Formula  Symmetry  Case  Method  Remark  Result  measured
EuCd2SbAs  P-3m1, No. 164  m/n superlattice, m = 2, n = 2  MACE-MPA-0 (machine-learned potential)  -  average volume per atom 28 Å³/atom  -
NbMoS4  P-6m2, No. 187  -  PBE+D2  doubtful: it includes the strain energy of another functional's geometry  E_form -1.0 eV per atom  -
Bi2SeTe2  -  two-dimensional (2D) nanosheet, bilayer, parallel stacking, Te over Bi  PET-OMAD-S+D3(BJ) (machine-learned potential)  -  bilayer binding energy 0.614 J/m2  -
SnSiO4  I-4, No. 82  -  DFT (PBE)  -  E_form -2.1 eV per atom  -
MnFeS2O8  Amm2, No. 38  m/n superlattice, m = 2, n = 2  LDA+U  -  maximum site-projected spin moment 4.650 μ_B  -
HfTiO4  Pmma  2 + 2 superlattice  DFT (PBEsol)  -  ρ 6.369 g/cm³; mean nearest-neighbor separation 1.977 Å; cell length a 3.888 Å; cell length b 3.873 Å; c lattice constant 10.05 Å; average nearest-neighbor distance around Ti (CN = 6) 1.968 Å  HfTiO4 (Pbcn): density 7.21 g/cm³
BiSbSeTe2  -  two-dimensional (2D) nanosheet, 2L, θ = 180°, Te atop Bi  DFT (LDA)  doubtful  ionisation energy 5.7 eV  -
InGaAl2P4  P-4m2, No. 115  m/n superlattice, m = 3, n = 3  PET-MAD-S 1.6 (machine-learned potential)  -  average volume per atom 22 Å³/atom  -
MoSTe  -  sheet, two layers, parallel, Te over Mo  PBE+D3(BJ)-ATM  doubtful  WF 5.8 eV  -
MoTe2  -  two-dimensional (2D) nanosheet, bilayer, 0° twist, Te at the hollow site  optB88-vdW  doubtful  ionisation energy 5.0 eV  -
Co2NiPtSi4  Pmm2  2 + 2 superlattice  PET-OMat-S (machine-learned potential)  -  E_form -0.5 eV per atom  -
Mg2PI  R3m  -  WC  doubtful: it includes the strain energy of another functional's geometry  E_form -0.7 eV per atom  -